Calculated properties

We ran r2SCAN meta-GGA on Sr2InHfO6 [P21/c, No. 14] and found that its per-atom electron population of the occupied O(2p) states is 5.0 and its occupied O 2p band centre relative to EF is -1.51 eV.
When Ba2LuWO6 [R-3m] is calculated with r2SCAN+U shifted to the HSE06 gap, the calculated absorption threshold measured from the band-gap energy is 0.50 eV, the threshold energy for direct absorption of 10 per micrometer is 1.40 eV, the direct absorption coefficient at 589 nm is 1.2 per μm and the ideal solar cell efficiency η (thickness L = 0.5 μm, direct absorption) is 14.4 %.
When Y5Sb4P [I4/mmm] is calculated with r2SCAN+rVV10, the real part of the dielectric function at 633 nm is 8.1 and the ε2 at 633 nm is 11.
When RbKAuI [R3m] is calculated with r2SCAN+rVV10, the ΔE_hull is 98 meV/atom, the cohesive energy is 2.65 eV/atom, the ρ is 4.46 g/cm^3 and the ΔHf (incl. SOC) is -0.851 eV/atom.
We ran r2SCAN meta-GGA on CaRu2Sn2B [P4/mmm, No. 123] and found that its unscreened Drude plasma frequency ħω_p is 3.30 eV, its minimum unscreened ħω_p over polarizations is 3.10 eV, its lowest-energy plasmon is 12.81 eV, its αs (opaque sample) is 54 %, its light transmittance τv of a 10 nm layer is 34 % and its energy width ΔE of the hyperbolic window is 0.00 eV.
We ran r2SCAN meta-GGA on La2HfO5 [C2/c, No. 15] and found that its slope of Eg versus pressure is 9.3 meV/GPa, its calculated ∂Eg/∂(ln V) is -1.35 eV, its calculated derivative of the smallest direct gap with respect to ln V is -1.05 eV and its K is 145 GPa.
When V4WRu5 [P4/mmm, No. 123] is calculated with r2SCAN meta-GGA, the Fermi-level DOS including spin-orbit effects is 0.97 per eV per atom and the cohesive energy with SOC is 5.88 eV/atom.
When Tl2ZrS3 [P21/m, No. 11] is calculated with r2SCAN+rVV10, the average Bader charge of Tl is 0.61 e, the average Bader charge of Zr is 2.18 e and the average Bader charge of S is -1.13 e.
We ran r2SCAN meta-GGA on SrZnIn [P-6m2, No. 187] and found that its calculated energy gap is 0.0 eV.
We ran r2SCAN+rVV10 on La6CBi2 [Fm-3m, No. 225] and found that its reflectivity at 450 nm is 45 %, its reflectivity at 550 nm is 28 %, its reflectivity at 633 nm is 40 % and its reflectivity at 650 nm is 40 %.
We ran HSE06 hybrid DFT on Cs2LiMoCl6 [R-3m] and found that its calculated energy gap is 3.6 eV.
When Sc4NCl5 [C2/m, No. 12] is calculated with r2SCAN meta-GGA, the average Bader volume of Sc is 11.0 Å3, the average Bader volume of N is 15.8 Å3 and the average Bader volume of Cl is 26.5 Å3.
When CaPdGa4 [Cmcm, No. 63] is calculated with r2SCAN meta-GGA, the energy width ΔE of the hyperbolic window is 0.00 eV and the ⟨ε2^inter⟩ (800–2500 nm) is 50.
When YCrSe3 [Pnma, No. 62] is calculated with r2SCAN meta-GGA, the enthalpy of formation is -1.5 eV/atom.
We ran r2SCAN+U+rVV10 on MgFe2I8 [C2/m, No. 12] and found that its conduction-band density-of-states effective mass is 4.1 m0, its conduction-band effective DOS at room temperature is 2.1e+20 cm⁻³, its CB1–CB2 separation within the CBM spin channel is 0.03 eV, its valence-band hole effective mass is 2.9 m0, its density-of-states mass md* for holes is 4.2 m0 and its valence band effective density of states Nv at room temperature is 2.2e+20 cm⁻³.
When LiBe2PH2 [P21/m] is calculated with r2SCAN meta-GGA, the minimum Be–H interatomic distance is 1.48 angstrom, the minimum Li–H interatomic distance is 2.15 angstrom and the minimum Be–P interatomic distance is 2.17 angstrom.